Calculations on the initial uptake of tetraisopropoxohafnium after the inhibitor bis(dimethylamino)dimethylsilane (100 Pa; a full layer wherever it stays) on bare W(110) versus amorphous SiO2 with 4.1 OH per nm² (precursor at 10 Pa) with transition-state theory on rev-vdW-DF2//r2SCAN+rVV10 (no better than guessing on published processes) (remark: this method missed its lab check on sticking probabilities; first steps on ideal surfaces, not a film's selectivity; one patch of a glass that a learned potential made; the slab has a lower form; this approach missed its lab check on selectivity; uptake on SiO2 may be too high; uptake on W(110) may be too high) yield a decadic logarithm of the uptake rate ratio r(W(110))/r(SiO2) at 150 °C of -6.6 and a decadic logarithm of the uptake rate ratio r(W(110))/r(SiO2) at 250 °C of -5.6.